Task: estimate the rev-vdW-DF2 result for Fe substituting for Nb in NbSnS4 (P3m1) (1 in 4) (remark: doubtful).
Answer: electronic density of states near the Fermi level (within about 0.4 eV) 0.227 states/eV per atom

Q: What does r2SCAN+D3(BJ) give for monoclinic Ga5P2N2As (Cm, No. 8)?
A: The electronic density of states near the Fermi level (within about 0.4 eV) is 0.017 states/eV per atom.

Task: estimate the DFT-PBE result for RhCuAl2 (Pmm2).
Answer: electronic density of states near the Fermi level (within about 0.4 eV) 0.302 states/eV per atom

Task: estimate the DFT-r2SCAN result for trigonal LaMg2In9 (P-3m1, No. 164).
Answer: electronic density of states near the Fermi level (within about 0.4 eV) 0.495 states/eV per atom, largest normal-mode wavenumber at the simulation cell's Brillouin-zone center 178.9 cm^-1 and mixing energy relative to LaIn3 and MgIn3 in the Pm-3m structure 45.47 meV per atom